formula  symmetry  case  functional  remark  result
Ag1 Ir1 O8 S2  C2/m  holes  r²SCAN with spin–orbit coupling  -  Seebeck coefficient at 600 K and a carrier concentration of 1e+18 cm⁻³ 784 μV K⁻¹; Seebeck coefficient at 600 K and a carrier concentration of 1e+19 cm⁻³ 585 μV K⁻¹; Seebeck coefficient at 600 K and a carrier concentration of 1e+20 cm⁻³ 386 μV K⁻¹; Seebeck coefficient at 600 K and a carrier concentration of 1e+21 cm⁻³ 184 μV K⁻¹
Y₆RuO₁₂ (yttrium ruthenium oxide)  R3̄  at 600 K  DFT-r2SCAN  -  a-axis κ_ph within one 100 nm crystallite 1.6 W/(m K); single-grain lattice thermal conductivity κ_l (b axis, 100 nm grain) 1.6 W/(m K); intragrain lattice thermal conductivity along c for a grain size of 100 nm 1.9 W/(m K)
rhombohedral MoB₂  -  -  DFT-r2SCAN  -  average vibrational frequency of the molybdenum atoms 232 1/cm; average vibrational frequency of the boron atoms 625 1/cm
La₂Ru₃RhSi₄ (lanthanum ruthenium rhodium silicide)  P4̄m2  -  DFT-r2SCAN  -  intraband plasma frequency Ω_p 3.9 eV; ⟨v_F²⟩^(1/2) 0.49 ×10⁶ m/s; Allen–Dynes logarithmically averaged phonon energy 20 meV; root-mean-square phonon energy ħω_2 weighted by electron–phonon coupling 26 meV; λ⟨ω²⟩ 200 meV²; energy below which phonons contribute 50% of the EPC constant λ 18 meV
CaIn₂P₂ (calcium indium phosphide)  R3̄m  n-type carriers  r²SCAN with spin–orbit coupling  The undoped crystal's own electrons and holes change the coefficient by 10 μV/K or more up to 10¹⁸ per cm³ at 900 K, and the second set's often at heavier doping and lower temperature too. Those values hang on the gap, and on giving electrons and holes the same relaxation time. r2SCAN usually makes a gap too narrow. HSE06 gives these bands a gap of 1.13 eV  Seebeck coefficient at 300 K and a carrier concentration of 1e+18 cm⁻³ -424 μV K⁻¹; Seebeck coefficient at 300 K and a carrier concentration of 1e+19 cm⁻³ -233 μV K⁻¹; Seebeck coefficient at 300 K and a carrier concentration of 1e+20 cm⁻³ -87 μV K⁻¹; Seebeck coefficient at 300 K and a carrier concentration of 1e+21 cm⁻³ -50 μV K⁻¹
PdSnS (palladium tin sulfide)  Pca2₁  -  r²SCAN with spin–orbit coupling  The undoped crystal's own electrons and holes change the coefficient by 10 μV/K or more up to 10¹⁹ per cm³ at 300 K, up to 10²⁰ at 600 K and up to 10²⁰ at 900 K, and the second set's often at heavier doping and lower temperature too. Those values, of which some even have their sign reversed, hang on the gap, and on giving electrons and holes the same relaxation time. r2SCAN usually makes a gap too narrow. HSE06 gives these bands a gap of 0.33 eV  thermopower of the undoped material at 300 K assuming DOS-proportional scattering -280 μV K⁻¹; thermopower of the undoped material at 600 K assuming DOS-proportional scattering -153 μV K⁻¹; thermopower of the undoped material at 900 K assuming DOS-proportional scattering -112 μV K⁻¹
B4 Li1 Na1 O7  Fdd2  -  DFT-r2SCAN  signs depend on the cell's orientation  d15 -3.0 pC/N; d24 2.5 pC/N; d31 0.2 pC/N; d32 8.4 pC/N; d33 -11.4 pC/N
Mg₂HfO₄ (magnesium hafnium oxide)  Fd3̄m  holes  r²SCAN with spin–orbit coupling  -  Seebeck coefficient at 300 K and a carrier concentration of 1e+18 cm⁻³ 764 μV K⁻¹; Seebeck coefficient at 300 K and a carrier concentration of 1e+19 cm⁻³ 565 μV K⁻¹; Seebeck coefficient at 300 K and a carrier concentration of 1e+20 cm⁻³ 368 μV K⁻¹; Seebeck coefficient at 300 K and a carrier concentration of 1e+21 cm⁻³ 178 μV K⁻¹